DFT results

Compound & Case & Theory & Height of C above the clean surface's top atoms [Å] & Distance from C to the nearest Si [Å] & Distance from C to the nearest Ti [Å] & Bader charge of C [e] \\
\hline
atomic C on the Si/Ti-terminated C54-TiSi2(131) surface & axes a < b < c, 1.4 C atoms/nm², most stable site & rev-vdW-DF2 & 0.27 & 1.81 & 2.15 & -2.14 \\